Simulation summary

WC run on Ba2SrP2O8 (R-3m), Sr_Ba[0], 26-atom supercell, elemental reference states finished: formation energy = 0.07 eV
MACE-MPA-0 (machine-learned potential) run on MnFeGe4 (I422) finished: bulk modulus = 90 GPa
PBE run on LiBeIrCu (F-43m), (110) surface, 7.8 Å film (remark: doubtful: it includes the strain energy of another functional's geometry) finished: surface energy = 1.40 J/m2
PW91 run on Cu3In2GaS3Se3 (P31m) (remark: doubtful: it includes the strain energy of another functional's geometry) finished: formation energy = -0.41 eV/atom
PET-MAD-S 1.6 (machine-learned potential) run on In3AlGa2Se6, 2D form (remark: doubtful: the cell and its end members may not have kept one structure) finished: energy of mixing from InGaSe2 and InAlSe2 as such sheets = -3.522 meV/atom
PET-OMAD-S (machine-learned potential) run on HfZrN (Pmn21), (100)-oriented surface, film thickness 4.9 Å finished: surface energy = 2.27 J/m2
RPBE run on L11 NiCu (R-3m), (11-20)-oriented surface, film thickness 6.2 Å finished: density of states within about 0.2 eV of the Fermi level = 1.025 states/eV per atom
PBEsol run on Ga3Al2PSb4 (Imm2), (100) surface, 6.4 Å film finished: mean distance to the nearest neighbour = 2.567 Å, distance between the film's outermost nuclei = 4.892 Å, shortest distance between two atoms = 2.352 Å
r2SCAN run on AgCu (R-3m) finished: formation energy = 0.14 eV/atom
PBE run on LaSb2 (Cmce), (110)-oriented surface, film thickness 4.5 Å finished: mean distance to the nearest neighbour = 3.015 Å, distance between the film's outermost nuclei = 4.827 Å, shortest distance between two atoms = 2.865 Å
r2SCAN run on Ta3CrTe8, 2D form (remark: not the ground state; doubtful: it includes the strain energy of another functional's geometry) finished: formation energy = -0.33 eV/atom
PBEsol run on Ge2ScSbTe5 (Cm), (010)-oriented surface, film thickness 11.9 Å finished: electron affinity = 3.94 eV
MACE-MPA-0 (machine-learned potential) run on Cd3CoS4 (Amm2), v_Co[0], 32-atom supercell, elemental reference states finished: formation energy = 1.13 eV
HSE06 run on HfTiO4 (P2/c), (001)-oriented surface, film thickness 10.1 Å finished: computed smallest direct gap = 3.812 eV
r2SCAN run on Ti5VN6 (C2/m), (100)-oriented surface, film thickness 6.3 Å finished: density of states within about 0.2 eV of the Fermi level = 0.422 states/eV per atom
PBE+D3(BJ) run on Cd2HgZnTe4 (I-4), Hg_Cd[0] (site 1 of 2), 40-atom supercell, elemental reference states finished: formation energy = 0.56 eV
r2SCAN run on LiBaGaP2 (I-4m2) finished: computed smallest direct gap = 0.761 eV
LDA run on Zn2CdSb2P4 (P-42m), Cu_Cd, 1 in every 4 substituted finished: density of states within about 0.4 eV of the Fermi level = 0.253 states/eV per atom
PBEsol run on MoO3 (Pm-3m) finished: lattice constant a = 3.790 Å, density = 4.390 g/cm³, mean distance to the nearest neighbour = 1.895 Å, mean distance from Mo to its 6 nearest neighbours = 1.895 Å; vs measured: MoO3 (rhombic, Pnma): density = 4.7 g/cm³
PBE run on Sc2In2AlN5 (Imm2), (010)-oriented surface, film thickness 9.1 Å finished: surface energy = 0.85 J/m2
PBEsol run on Ag3In4Sb (Pm), Pb_Ag (next to 1 Ag and 6 In), doped with 16.7% lead finished: density of states within about 0.4 eV of the Fermi level = 0.388 states/eV per atom
PET-MAD-S 1.6 (machine-learned potential) run on Ge2Sb2Te5 (Cm), (010)-oriented surface, film thickness 9.2 Å finished: surface energy = 0.21 J/m2
SevenNet-0 (machine-learned potential) run on Li4CuAgAu2O4 (Fmm2) finished: bulk modulus = 61 GPa
r2SCAN run on ZrTi4N5 (C2/m), (100)-oriented surface, film thickness 8.8 Å finished: work function = 3.84 eV
PBE+D3(BJ) run on InGa3Se4 (P3m1), In_i[0], biaxially strained by -1% in the (0001) plane, supercell of 32 atoms, pure-element chemical potentials finished: formation energy = 1.98 eV
PBEsol run on Cs2TeBr3Cl3 (Fmm2) finished: volume = 33.8 Å³/atom
PET-MAD-S 1.6+D3(BJ) (machine-learned potential) run on HfPtS2Se2 (Pm) finished: volume = 21.9 Å³/atom
PET-MAD-S 1.6 (machine-learned potential) run on rock-salt TaC (Fm-3m), (110) surface, 11.0 Å film finished: surface energy = 3.56 J/m2; vs measured: TaC (phase not stated): mean surface energy = 1.29 J/m² (1373 K)
PBEsol run on Zr2Si (I4/mcm), (101)-oriented surface, film thickness 10.3 Å finished: mean distance to the nearest neighbour = 2.713 Å, distance between the film's outermost nuclei = 8.688 Å, shortest distance between two atoms = 2.597 Å
PBEsol run on TaB, slab model of the (001) surface, approximately 8 Å thick, with Mo on the outermost Ta sites finished: work function = 4.14 eV
r2SCAN run on LuYO3 (C2/m) finished: mean distance from Lu to its 7 nearest neighbours = 2.344 Å
SevenNet-l3i5 (machine-learned potential) run on Fe5Ni3B4 (Pm) finished: volume = 8.9 Å³/atom